Simulation summary

With r2SCAN+U, we obtain for Fe2MoO6 [C222] a formation energy of -1.7 eV per atom.